We ran r2SCAN+rVV10 on SrAu2Te2 [I41/amd] and found that its principal component of the electric field gradient at the gold site is -41.5 ×10²¹ V/m² and its Au quadrupolar asymmetry parameter η<sub>Q</sub> is 0.19.
When HoRh<sub>3</sub>C [Pm-3m, No. 221] is calculated with hybrid DFT (HSE06), the Seebeck coefficient S of the undoped material at room temperature is -5 μV K⁻¹.